r²SCAN+rVV10 gives an Al atom (in AlCl2; bonded to 2 Cl, and to Cl of the surface) of reacted AlMeCl2 (split into AlCl3 (with Cl from the slab, with no bond to the surface) and CH3 (on Si)) on silicon (100) surface in the 2×1 reconstruction with one chlorine atom bonded to each dimer atom (θ = 0.85 nm⁻²) (remark: other products may be lower) an aluminum–chlorine bond length of 2.08 Å, an adsorbate–surface Al–Cl bond length of 2.08 Å and a height h above the top non-H atom of the adsorbate-free slab of 2.6 Å.